- Ge(111) surface with each topmost Ge atom bonded to one H atom, etch step (*Ge)3GeCl + Cl2(g) → (*Ge)2GeCl2 + *GeCl (Cl2 breaking the Ge-Ge back bond), 1.25 nm² slab model: transition-state theory on HSE06-D3(BJ)//r²SCAN+rVV10 with a ωB97M-V cluster correction (remark: r2SCAN+rVV10 missed its lab check on barriers; a lower path may exist) log10 reaction rate (s⁻¹ per free site, from gas, 1 Torr, 25 °C) -17.5, log10 reaction rate (s⁻¹ per free site, from gas, 1 Torr, 250 °C) -8.8, log10 reaction rate (s⁻¹ per free site, from gas, 1 Torr, 600 °C) -4.1, common logarithm of the rate coefficient in s⁻¹ for crossing the barrier from the adsorbed state at 25 °C -10.7, common logarithm of the rate coefficient in s⁻¹ for crossing the barrier from the adsorbed state at 250 °C -0.8
- low-cristobalite SiO2(101) with 4.9 NH2 per square nanometre, etch step (*O)3Si(NH2) + HCl(g) → (*O)2SiCl(NH2) + *OH (HCl breaking the Si-O back bond), 1.63 nm² slab model: transition-state theory on HSE06-D3(BJ)//r²SCAN+rVV10 with a ωB97M-V cluster correction (remark: r2SCAN+rVV10 missed its lab check on barriers; a higher saddle may lie on the way; the surface is metastable, as it has a lower form) log10 reaction rate (s⁻¹ per free site, from gas, 1 Torr, 25 °C) -19.4, log10 reaction rate (s⁻¹ per free site, from gas, 1 Torr, 250 °C) -10.2, log10 reaction rate (s⁻¹ per free site, from gas, 1 Torr, 600 °C) -5.3
- H-terminated Si(100)-(2×1) with one H per dimer atom, reaction Si-H* + SbCl3 → Si-SbCl2* + HCl (ligand exchange on a hydrogen-ended surface), lateral cell area of 1.18 nm²: transition-state theory on HSE06-D3(BJ)//r²SCAN+rVV10 (remark: not checked against measurements; a lower path may exist) base-10 logarithm of the per-site rate (s⁻¹, per free site) of barrier crossing from the gas at 1 Torr and 100 °C -15.3, base-10 logarithm of the per-site rate (s⁻¹, per free site) of barrier crossing from the gas at 1 Torr and 200 °C -11.7, base-10 logarithm of the per-site rate (s⁻¹, per free site) of barrier crossing from the gas at 1 Torr and 300 °C -9.3, base-10 logarithm of the per-site rate (s⁻¹, per free site) of barrier crossing from the gas at 1 Torr and 400 °C -7.6, log10 of the rate coefficient in s⁻¹ for crossing the barrier out of the adsorbed state at 100 °C -11.8, log10 of the rate coefficient in s⁻¹ for crossing the barrier out of the adsorbed state at 200 °C -6.6
- dimer-reconstructed (100) face of Si0.5Ge0.5 with OH bound to each dimer's silicon atom and H to its germanium partner, alternating sides along the row, etch step (*Ge)2(*GeH)Si(OH) + H2O(g) → (*Ge)2Si(OH)2 + *GeH2 (H2O breaking the Si-Ge dimer bond), fourfold-coordinated Si, initially 1.66 Å from O and 2.39/2.39/2.46 Å from its Ge neighbors, 2.46 Å bond dissociates, 1.22 nm² simulation cell: transition-state theory on HSE06-D3(BJ)//r²SCAN+rVV10 with a ωB97M-V cluster correction (remark: r2SCAN+rVV10 missed its lab check on barriers; one random arrangement of the alloy) log10 reaction rate (s⁻¹ per free site, from gas, 1 Torr, 25 °C) -11.8, log10 reaction rate (s⁻¹ per free site, from gas, 1 Torr, 250 °C) -5.8, log10 reaction rate (s⁻¹ per free site, from gas, 1 Torr, 600 °C) -2.5, common logarithm of the rate coefficient in s⁻¹ for crossing the barrier from the adsorbed state at 25 °C -9.2, common logarithm of the rate coefficient in s⁻¹ for crossing the barrier from the adsorbed state at 250 °C 0.1, common logarithm of the rate coefficient in s⁻¹ for crossing the barrier from the adsorbed state at 600 °C 5.1
- fluorine-passivated α-Al2O3(0001) with 15.3 fluorine atoms per nm², ligand transfer F* + TaCl5 → Cl* + TaFCl4, which hands Cl to a top Al atom (originally bonded to 3 O and 3 F), A = 1.37 nm² per surface cell: transition-state theory on r²SCAN+rVV10 (remark: this method missed its lab check on barriers; a lower path may exist; a surface atom is also pulled from its site; the products lie above the transition state) log10 of the rate per empty site in s⁻¹ for gas-phase reactant at 1 Torr crossing the barrier at 150 °C -22.9, log10 of the rate per empty site in s⁻¹ for gas-phase reactant at 1 Torr crossing the barrier at 250 °C -18.4, log10 of the rate per empty site in s⁻¹ for gas-phase reactant at 1 Torr crossing the barrier at 350 °C -15.2, log10 of the unimolecular rate constant in s⁻¹ at 150 °C, adsorbed state to transition state -14.5, log10 of the unimolecular rate constant in s⁻¹ at 250 °C, adsorbed state to transition state -9.3, log10 of the unimolecular rate constant in s⁻¹ at 350 °C, adsorbed state to transition state -5.7
- β-Si3N4(0001) with NH2 at 6.0 × 10¹⁴ cm⁻² and NH at 6.0 × 10¹⁴ cm⁻², reaction N-SiH2(NEt2)* + N2H4 → N-SiH2(NHNH2)* + HNEt2 (co-reactant's ligand exchange; following N-H* + SiH2(NEt2)2 → N-SiH2(NEt2)* + HNEt2; the grafted Si is bonded to one NH of the surface), lateral cell size 1.50 nm²: transition-state theory on HSE06-D3(BJ)//r²SCAN+rVV10 (remark: r2SCAN+rVV10 missed its lab check on barriers) log10 reaction rate (s⁻¹ per free site, from the gas, 1 Torr, 100 °C) -11.9, log10 reaction rate (s⁻¹ per free site, from the gas, 1 Torr, 200 °C) -9.0, log10 reaction rate (s⁻¹ per free site, from the gas, 1 Torr, 300 °C) -7.1, log10 reaction rate (s⁻¹ per free site, from the gas, 1 Torr, 400 °C) -5.7, common logarithm of the rate coefficient in s⁻¹ for reaction from the adsorbed state at T = 100 °C -6.4, common logarithm of the rate coefficient in s⁻¹ for reaction from the adsorbed state at T = 200 °C -2.5
- bare GaP(110) surface, etch step CHF3(g) → CHF2 (on 1 P) + F (on 1 Ga) (CHF3 breaking its C-F bond), A = 1.25 nm² per surface cell: transition-state theory on HSE06-D3(BJ)//r²SCAN+rVV10 (remark: not checked against measurements) log10 of the rate per empty site in s⁻¹ for gas-phase reactant at 1 Torr crossing the barrier at 25 °C -18.7, log10 of the rate per empty site in s⁻¹ for gas-phase reactant at 1 Torr crossing the barrier at 250 °C -10.0, log10 of the rate per empty site in s⁻¹ for gas-phase reactant at 1 Torr crossing the barrier at 600 °C -5.1, log10 of the unimolecular rate constant in s⁻¹ at 25 °C, adsorbed state to transition state -12.6, log10 of the unimolecular rate constant in s⁻¹ at 250 °C, adsorbed state to transition state -2.3, log10 of the unimolecular rate constant in s⁻¹ at 600 °C, adsorbed state to transition state 3.2
- bare InAs(110), etch step *InCl + HCl(g) → *InCl-Cl + H (on 1 As), where Cl is shared with In (HCl splitting its H-Cl bond; once the site has reacted with 1 HCl), 1.57 nm² cell: transition-state theory on rev-vdW-DF2//r²SCAN+rVV10 (remark: not checked against measurements; a barrierless path may exist; the molecule first splits at other atoms) log10 reaction rate (s⁻¹ per free site, from gas, 1 Torr, 600 °C) 4.3, lg k, k in s⁻¹, from an intermediate at 25 °C 2.2, lg k, k in s⁻¹, from an intermediate at 250 °C 6.6, lg k, k in s⁻¹, from an intermediate at 600 °C 8.9
- hydroxylated bixbyite In2O3(111), with 3.4 bridging OH per nm², reaction O-InMe2* + O3 → O-InMe(CH2-OOOH)* (oxidant's insertion; following O-H* + InMe3 → O-InMe2* + CH4; the grafted In is bonded to one O and one OH of the surface), 1.78 nm² cell: transition-state theory on ωB97M-V//r²SCAN+rVV10 (remark: not checked against measurements; a higher saddle may lie on the way; a lower path may exist; one determinant describes ozone poorly) base-10 logarithm of the per-site rate (s⁻¹, per free site) of barrier crossing from the gas at 1 Torr and 100 °C -3.6, base-10 logarithm of the per-site rate (s⁻¹, per free site) of barrier crossing from the gas at 1 Torr and 200 °C -2.5, base-10 logarithm of the per-site rate (s⁻¹, per free site) of barrier crossing from the gas at 1 Torr and 300 °C -1.8, base-10 logarithm of the per-site rate (s⁻¹, per free site) of barrier crossing from the gas at 1 Torr and 400 °C -1.2, log10 of the rate coefficient in s⁻¹ for crossing the barrier out of the adsorbed state at 100 °C -1.7, log10 of the rate coefficient in s⁻¹ for crossing the barrier out of the adsorbed state at 200 °C 1.6
- clean (110)-oriented GaAs surface, reaction SiH4(g) → SiH3* + H* (dissociative adsorption; SiH3 goes to the As atom and H to the Ga atom) at two top atoms that face each other across a trough (bare Ga and bare As), lateral cell area of 1.35 nm²: transition-state theory on RPBE//r²SCAN+rVV10 (remark: r2SCAN+rVV10 missed its lab check on barriers) base-10 logarithm of the per-site rate (s⁻¹, per free site) of barrier crossing from the gas at 1 Torr and 400 °C -6.0, base-10 logarithm of the per-site rate (s⁻¹, per free site) of barrier crossing from the gas at 1 Torr and 550 °C -4.5, base-10 logarithm of the per-site rate (s⁻¹, per free site) of barrier crossing from the gas at 1 Torr and 700 °C -3.5
- (2×1) phase of H-covered Ge(001), reaction GeH4(g) + H* → GeH3* + H2(g) (exchange with a surface group; the molecule's Ge atom gives one of its own H atoms to the leaving group, and takes the surface's) at a surface Sn atom next to Ge, lateral cell area of 2.56 nm²: transition-state theory on r²SCAN+rVV10 (remark: not checked against measurements) base-10 logarithm of the per-site rate (s⁻¹, per free site) of barrier crossing from the gas at 1 Torr and 300 °C -11.7, base-10 logarithm of the per-site rate (s⁻¹, per free site) of barrier crossing from the gas at 1 Torr and 400 °C -9.2, base-10 logarithm of the per-site rate (s⁻¹, per free site) of barrier crossing from the gas at 1 Torr and 500 °C -7.3, log10 of the rate coefficient in s⁻¹ for crossing the barrier out of the adsorbed state at 300 °C -4.0, log10 of the rate coefficient in s⁻¹ for crossing the barrier out of the adsorbed state at 400 °C -1.4